Computed values

[ωB97X-D3(BJ)] gaseous BF2Cl⁻, doublet, anion of: chlorodifluoroborane (remark: the ion is at best metastable): harmonic wavenumber of normal mode 1 of 6 in order of increasing frequency = 283 cm⁻¹, harmonic wavenumber of normal mode 2 of 6 in order of increasing frequency = 313 cm⁻¹, harmonic wavenumber of normal mode 3 of 6 in order of increasing frequency = 507 cm⁻¹, harmonic wavenumber of normal mode 4 of 6 in order of increasing frequency = 580 cm⁻¹, harmonic wavenumber of normal mode 5 of 6 in order of increasing frequency = 962 cm⁻¹, harmonic wavenumber of normal mode 6 of 6 in order of increasing frequency = 1105 cm⁻¹
[PBEsol] clean Si(100)-p(2×2) with buckled dimers, band of the N-C stretch of CH3 bonded to N (mixed with the rock of CH3 bonded to N; N-C stretch of CH2 bonded to C and N; the higher in wavenumber of 2 such; one mode per cell) at the reacting site after the step Hf(NEtMe)4 → Hf(NEtMe)3* + NEtMe*, lateral cell size 1.2 nm² (remark: the product may have lower forms): harmonic frequency ω = 1154 cm⁻¹
[PBEsol] hydroxylated α-cristobalite SiO₂(101) (single silanols, 4.9 OH/nm²), band of the bend of CH bonded to two C and Hf (mixed with the C-C stretch of CH bonded to two C and Hf; the 3rd highest in wavenumber of 6 such; 2 modes per cell) at the reacting site after the step O-Hf(C5H5)(NMe2)2* → O-HfH(C5H5)(NMe2)* + MeN=CH2 (earlier: HfCp(NMe2)3 binds at O-H and loses NMe2 as HNMe2), lateral cell size 1.6 nm² (remark: such values missed their lab check in r2SCAN+rVV10; the product may have lower forms): intensity-weighted harmonic frequency ΣI_iω_i/ΣI_i = 1039 cm⁻¹
[RPBE at r²SCAN's lattice] InGaZnO₄ (P2/m, monoclinic), indium vacancy adjacent to nitrogen at the oxygen position, Ga and Zn ordered in rows, charge +4, C1 symmetry, local vibrational mode: the highest of 5 (remark: its lab check passed, but had no case like this; the structure may be metastable in r2SCAN): harmonic frequency ω = 1452 cm⁻¹
[PBEsol at r²SCAN's lattice] cubic GaAs, oxygen interstitial, charge 0, C1 symmetry, local vibrational mode: the highest of 2, an asymmetric As-O-Ga stretch: ω_harm (64-site cell, 1 k-point) = 789 cm⁻¹
[PBEsol at r²SCAN's lattice] β-Si3N4 (P63/m), B on Si's site next to Ti on Si's site, charge -1, Cs symmetry, local vibrational mode: the 3rd highest of 3, mostly of atoms other than the defect's B, in a phonon gap (remark: its lab check passed, but had no case like this; may lie within the host's longitudinal optical band): harmonic frequency ω = 773 cm⁻¹
[RPBE at r²SCAN's lattice] 4H-SiC (P63mc), interstitial N next to interstitial O, 4H polytype, charge +1, Cs symmetry, local vibrational mode: the 3rd highest of 5 found about its light atoms, shared by the defect's N and O: harmonic frequency ω = 1006 cm⁻¹
[ωB97X-D3(BJ)] gaseous PtOBr, name: bromooxoplatinum (remark: a ground state's spin is unsure): harmonic wavenumber of normal mode 1 of 3 in order of increasing frequency = 98 cm⁻¹, harmonic wavenumber of normal mode 2 of 3 in order of increasing frequency = 286 cm⁻¹, harmonic wavenumber of normal mode 3 of 3 in order of increasing frequency = 891 cm⁻¹
[PBEsol at r²SCAN's lattice] HfZrO₄ (Pc, monoclinic), hydrogen interstitial adjacent to tantalum at the hafnium position, polar orthorhombic phase, Hf and Zr in alternate (001) planes, charge 0, C1 symmetry, local vibrational mode: the highest of 3, mainly a stretch of Ta-H: harmonic frequency ω = 1667 cm⁻¹
[r2SCAN] wurtzite GaN (P63mc), Cd on Ga's site next to interstitial H, charge 0, Cs symmetry, local vibrational mode: the highest of 4, mainly a stretch of N-H: harmonic frequency ω = 3310 cm⁻¹, harmonic vibrational frequency of the deuterated defect (H → D) = 2415 cm⁻¹, ν̃_harm (¹⁴N → ¹⁵N at an N 1.02 Å from the defect H) = 3303 cm⁻¹
[RPBE at r²SCAN's lattice] alpha-Al2O3 (R-3c), C on O's site next to C on O's site, charge -1, C1 symmetry, local vibrational mode: the 2nd highest of 2 (remark: its lab check passed, but had no case like this; may lie within the host's longitudinal optical band): harmonic frequency ω = 916 cm⁻¹
[HSE06 at r²SCAN's lattice] Cu₂O (Pn-3m, cubic), nitrogen at the oxygen position, charge -1, Td symmetry, local vibrational mode: the only one, 3-fold degenerate (remark: its lab check passed, but had no case like this): harmonic frequency ω = 705 cm⁻¹
[r²SCAN+rVV10] H-covered Ge(001)-2×1, with its top layer of Si, band of the Si-H stretch of SiH bonded to two Ge (one mode per cell) at the reacting site after the step H* + H* → H2(g) (with both atoms from the first of two neighbouring top atoms that aren't dimerised (SiH-H and SiH-H); each site atom also has an outer H), lateral cell size 2.6 nm² (remark: the product may have lower forms): harmonic frequency ω = 2165 cm⁻¹, anharmonic frequency (Morse estimate) = 2084 cm⁻¹, harmonic frequency ω of the deuterated analog (D for H) = 1558 cm⁻¹
[ωB97X-D3(BJ)] gaseous ZnClBr, name: bromochlorozinc: harmonic wavenumber of normal mode 1 of 4 in order of increasing frequency = 94 cm⁻¹, harmonic wavenumber of normal mode 2 of 4 in order of increasing frequency = 94 cm⁻¹, harmonic wavenumber of normal mode 3 of 4 in order of increasing frequency = 279 cm⁻¹, harmonic wavenumber of normal mode 4 of 4 in order of increasing frequency = 481 cm⁻¹
[RPBE at r²SCAN's lattice] baddeleyite-type HfO₂, nitrogen interstitial adjacent to zirconium at the hafnium position, charge +1, C1 symmetry, local vibrational mode: the only one (remark: its lab check passed, but had no case like this): harmonic frequency ω = 847 cm⁻¹
[ωB97X-D3(BJ)] gaseous LaF3⁺, doublet, cation of: lanthanum trifluoride: harmonic wavenumber of normal mode 1 of 6 in order of increasing frequency = 80 cm⁻¹, harmonic wavenumber of normal mode 2 of 6 in order of increasing frequency = 101 cm⁻¹, harmonic wavenumber of normal mode 3 of 6 in order of increasing frequency = 256 cm⁻¹, harmonic wavenumber of normal mode 4 of 6 in order of increasing frequency = 361 cm⁻¹, harmonic wavenumber of normal mode 5 of 6 in order of increasing frequency = 504 cm⁻¹, harmonic wavenumber of normal mode 6 of 6 in order of increasing frequency = 613 cm⁻¹